Simulation summary

| Formula | Space group | Theory | Remark | Mixing energy relative to WMoRhCo$_5$ and WMoRuCo$_5$ in the Amm2 structure [meV per atom] |
|---|---|---|---|---|
| W$_2$Mo$_2$RuRhCo$_{10}$ | Imm2 | WC | doubtful: it includes the strain energy of another functional's geometry | 0.403 |